DFT results

reaction CH2CH* + O* → CH2C* + OH* on the Ru(0001) surface by rev-vdW-DF2 -> C-H bond length in the transition state (breaking bond) 1.50 angstrom, length of the forming H-O bond in the transition state 1.31 angstrom, rigid-slab imaginary frequency at the first-order saddle point, given as a positive number 1547 cm-1, net Bader charge of the adsorbate at the transition state -1.12 e, zero-point vibrational energy correction to the forward reaction barrier -0.12 eV